1. SrMgS2 (R-3m, rhombohedral): DFT (PBE) static dielectric constant 14.7
2. NbW3Se8 (Pmm2, orthorhombic), -1% uniaxial deformation along [100]: GFN1-xTB (tight binding) volume 18.3 Å³/atom